Computed values

A neutral Zn vacancy in a sheet of ZnBr2 (36-atom supercell) was studied in HSE06, where its E_vac − E_CBM equals 5.3 eV.

Within r2SCAN, the In3PAs2(100) surface in Imm2, no. 44 (4.3 Å thick layer) is found to have an E_vac − E_CBM of 3.5 eV.

The (100) surface of InAl2As3 in Pmn21 (6.2 Å film) was studied in MS0, where its E_vac − E_CBM equals 4.7 eV.

the AlGa4Sb5(100) surface in I-4, no. 82 (19.4 Å thick layer) was studied in PBEsol, where its E_vac − E_CBM equals 4.1 eV.